Calculated properties

| Crystal | Symmetry | lab value | Functional | Formation energy from the elements [eV atom⁻¹] |
|---|---|---|---|---|
| orthorhombic CsMg2Cd2As3 | Pmmm | - | r²SCAN | -0.61 |
| trigonal Nb2C | P-3m1 | Nb2C (β, hexagonal): formation enthalpy = -195.1 kJ/mol (298 K) | rev-vdW-DF2 | -0.56 |
| Ge5Si3 | Amm2 | - | LDA | 0.01 |
| tetragonal TiTaNb2N4 | P4mm | - | PET-OMat-S (machine-learned potential) | -1.16 |